Computed values

With DFT-PBE, we obtain for Co2SrP2 (#139) a total magnetic moment per atom of 0.14 μB per atom.